clean TiN (100) facet, tricarbonyl(cycloheptatriene)molybdenum adsorbed on a full inhibitor layer of aniline (bound by aniline → C6H6N* + ½ H2; 4.5 per nm²), 1.78 nm² periodic slab model by rev-vdW-DF2//r²SCAN+rVV10 (remark: not checked against measurements) -> molecular ΔE_ads (negative for binding) -0.44 eV
HfO2 (amorphous, bare surface), (1-ethyl-1,4-cyclohexadiene)(ethylbenzene)ruthenium adsorbed, 1.19 nm² periodic slab model by r²SCAN+rVV10 (remark: one patch of a glass that a learned potential made) -> molecular ΔE_ads (negative for binding) -1.74 eV
pristine W(110), bis(ethylbenzene)molybdenum adsorbed on a full inhibitor layer of butanethiol (bound by BuSH → C4H9S* + ½ H2; 6.1 per nm²), less one molecule per cell,, 1.48 nm² periodic slab model by rev-vdW-DF2//r²SCAN+rVV10 (remark: not checked against measurements; a structure isn't fully relaxed; the reference layer relaxed to a lower form) -> molecular ΔE_ads (negative for binding) -0.43 eV